With PBE, we obtain for substitutional indium on the chromium site (In_{Cr}) in BaCrO₂ (P4/mmm, No. 123) (1 in 8) a cell parameter a of 4.067 Å, a unit-cell edge length c of 3.896 Å, an average distance from the dopant site to its 4 nearest neighbors of 2.239 Å and a volume change per atom of 2.304 %.